DFT results

Ba3Au4In4 in Immm
functional: r2SCAN
shortest Au–In distance: 2.77 Å
shortest Ba–Au distance: 3.58 Å